CaCu4P2 (space group R-3m), compare: structure by DFT (PBEsol) -> volume in PBEsol 14.35 Å³ per atom, formation energy in PBEsol -0.450 eV per atom
Li2PbSn2 (space group Cmmm), compare: mixture by DFT (PBEsol) -> volume in PBEsol 22.18 Å³ per atom, formation energy in PBEsol -0.241 eV per atom
ScTiPt2 (space group Fm-3m), compare: mixture by DFT (PBEsol) -> volume in PBEsol 16.36 Å³ per atom, formation energy in PBEsol -0.959 eV per atom
HoTiO3 (space group Pnma), compare: elements by DFT (PBEsol) (remark: 4f levels left out) -> volume in PBEsol 11.15 Å³ per atom, formation energy in PBEsol -3.329 eV per atom